ZrTeHI in R3m, rhombohedral by DFT (LDA) -> elastic constant C33 41.76 GPa, elastic constant C44 11.27 GPa, Poisson's ratio (Hill average) 0.235
SrScAs in P4/nmm by DFT-PBEsol -> elastic constant C33 19.61 GPa, elastic constant C44 18.28 GPa, Poisson's ratio (Hill average) 0.146, longitudinal speed of sound in a polycrystal 3.609 km/s, transverse speed of sound in a polycrystal 2.323 km/s, elastic Debye temperature 250.1 K
Ti3Bi in I4/mcm, tetragonal by DFT-PBEsol -> elastic constant C33 188.6 GPa, elastic constant C44 28.42 GPa, Poisson's ratio (Hill average) 0.298, longitudinal speed of sound in a polycrystal 4.648 km/s, transverse speed of sound in a polycrystal 2.493 km/s, elastic Debye temperature 312.8 K
Ca2LaN2 in R-3m, rhombohedral by DFT-PBEsol -> elastic constant C33 70.25 GPa, elastic constant C44 2.62 GPa, Poisson's ratio (Hill average) 0.342
TaNb6Co6 in R-3m, rhombohedral by DFT-PBEsol -> elastic constant C33 394.0 GPa, elastic constant C44 85.63 GPa, Poisson's ratio (Hill average) 0.299, longitudinal speed of sound in a polycrystal 6.127 km/s, transverse speed of sound in a polycrystal 3.279 km/s, elastic Debye temperature 454.0 K
Cs2NaAs in P6_3/mmc, hexagonal by DFT-PBEsol (remark: doubtful: it relaxed to a cell whose proportions differ from the given one's by over 8%) -> elastic constant C33 10.09 GPa, elastic constant C44 10.15 GPa, highest zone-centre vibration of the computed cell 145.5 cm⁻¹, Poisson's ratio (Hill average) 0.245, longitudinal speed of sound in a polycrystal 2.330 km/s, transverse speed of sound in a polycrystal 1.354 km/s
Zr2Si in P-62m, hexagonal by DFT-r2SCAN -> elastic constant C33 189.3 GPa, elastic constant C44 89.25 GPa, Poisson's ratio (Hill average) 0.255, longitudinal speed of sound in a polycrystal 6.289 km/s, transverse speed of sound in a polycrystal 3.607 km/s, elastic Debye temperature 440.8 K
Al7P4As3 in R3 by DFT-r2SCAN -> elastic constant C33 169.8 GPa, elastic constant C44 43.47 GPa, Poisson's ratio (Hill average) 0.257, Vickers hardness (empirical estimate) 7.422 GPa, longitudinal speed of sound in a polycrystal 7.110 km/s, transverse speed of sound in a polycrystal 4.067 km/s
Sr2RhPtN in P4/mmm, tetragonal by DFT-HSE06 -> elastic constant C33 356.3 GPa, elastic constant C44 22.14 GPa, Poisson's ratio (Hill average) 0.280
MoNi9Al2 in P4/mmm, tetragonal by DFT-PBEsol -> elastic constant C33 296.1 GPa, elastic constant C44 149.1 GPa, Poisson's ratio (Hill average) 0.292
Ti4Ru5Ga in P4/mmm by DFT-PBEsol -> elastic constant C33 426.8 GPa, elastic constant C44 89.76 GPa, Poisson's ratio (Hill average) 0.292, longitudinal speed of sound in a polycrystal 6.478 km/s, transverse speed of sound in a polycrystal 3.513 km/s, elastic Debye temperature 484.4 K
Ru2CoNi2Al5 in P4mm by DFT-PBEsol -> elastic constant C33 337.5 GPa, elastic constant C44 123.4 GPa, Poisson's ratio (Hill average) 0.258, longitudinal speed of sound in a polycrystal 6.983 km/s, transverse speed of sound in a polycrystal 3.987 km/s, elastic Debye temperature 571.7 K
MgAg3In3 in R-3, rhombohedral by DFT-PBEsol -> elastic constant C33 183.2 GPa, elastic constant C44 32.73 GPa, Poisson's ratio (Hill average) 0.299, longitudinal speed of sound in a polycrystal 3.734 km/s, transverse speed of sound in a polycrystal 1.998 km/s, elastic Debye temperature 238.4 K
YPt2Cu2 in I4/mmm by DFT-PBEsol -> elastic constant C33 230.3 GPa, elastic constant C44 37.21 GPa, Poisson's ratio (Hill average) 0.385, longitudinal speed of sound in a polycrystal 4.023 km/s, transverse speed of sound in a polycrystal 1.737 km/s, elastic Debye temperature 227.9 K
YScZnIn in P4_2/mmc, tetragonal by DFT-HSE06 -> elastic constant C33 85.65 GPa, elastic constant C44 64.03 GPa, Poisson's ratio (Hill average) 0.267, longitudinal speed of sound in a polycrystal 4.533 km/s, transverse speed of sound in a polycrystal 2.557 km/s, elastic Debye temperature 298.4 K
Ca6NiSb2 in P-62m by DFT-PBEsol -> elastic constant C33 63.61 GPa, elastic constant C44 23.27 GPa, Poisson's ratio (Hill average) 0.259, longitudinal speed of sound in a polycrystal 4.410 km/s, transverse speed of sound in a polycrystal 2.516 km/s, elastic Debye temperature 272.2 K
Y3Au2Ga in P4/mmm, tetragonal by DFT-r2SCAN -> elastic constant C33 125.3 GPa, elastic constant C44 40.25 GPa, Poisson's ratio (Hill average) 0.311, longitudinal speed of sound in a polycrystal 3.884 km/s, transverse speed of sound in a polycrystal 2.034 km/s, elastic Debye temperature 238.2 K
MgPtGa3 in I4mm, tetragonal by DFT-PBEsol -> elastic constant C33 204.5 GPa, elastic constant C44 28.89 GPa, Poisson's ratio (Hill average) 0.337, longitudinal speed of sound in a polycrystal 3.974 km/s, transverse speed of sound in a polycrystal 1.973 km/s, elastic Debye temperature 253.8 K
Sc2Ag2C in R-3m by DFT-PBEsol -> elastic constant C33 162.1 GPa, elastic constant C44 42.63 GPa, Poisson's ratio (Hill average) 0.322, longitudinal speed of sound in a polycrystal 4.827 km/s, transverse speed of sound in a polycrystal 2.472 km/s, elastic Debye temperature 322.3 K
Hf2InAl in P4/mmm by DFT-r2SCAN -> elastic constant C33 178.5 GPa, elastic constant C44 82.93 GPa, Poisson's ratio (Hill average) 0.276, longitudinal speed of sound in a polycrystal 4.276 km/s, transverse speed of sound in a polycrystal 2.377 km/s, elastic Debye temperature 290.7 K
Ta3Nb4CN6 in P3m1 by DFT-HSE06 -> elastic constant C33 886.6 GPa, elastic constant C44 223.5 GPa, Poisson's ratio (Hill average) 0.211
Hf3Zr3GaSb2 in P-62m, hexagonal by DFT-r2SCAN -> elastic constant C33 162.4 GPa, elastic constant C44 76.37 GPa, Poisson's ratio (Hill average) 0.272, longitudinal speed of sound in a polycrystal 4.689 km/s, transverse speed of sound in a polycrystal 2.625 km/s, elastic Debye temperature 312.8 K
Y4InSe2S in I4/mmm, tetragonal by HSEsol -> elastic constant C33 202.1 GPa, elastic constant C44 30.79 GPa, energy of mixing from Y4InSe3 and Y4InS3 in the I4/mmm structure 2.694 meV/atom, Poisson's ratio (Hill average) 0.250, longitudinal speed of sound in a polycrystal 4.992 km/s, transverse speed of sound in a polycrystal 2.881 km/s
SrIr2As2 in I4/mmm, tetragonal by DFT-PBEsol -> elastic constant C33 107.9 GPa, elastic constant C44 3.29 GPa, Poisson's ratio (Hill average) 0.390